HCl adsorbed on C-precovered (9.3 nm⁻²) Al-terminated Al3Ta(110), surface cell area 1.4 nm²; rev-vdW-DF2 (remark: the surface itself rearranges; an adsorbed state may be short-lived; the layer has a lower arrangement that the search missed; the search may have missed a lower arrangement of the layer; may include a further rebuilding of the surface); d_Cl–H of the adsorbed species: 1.36 Å